DFT results

Task: estimate the PBE+D3(BJ) result for a clinopyroxene magnesium metagermanate(001) slab (7.7 Å film).
Answer: ionization energy 6.48 eV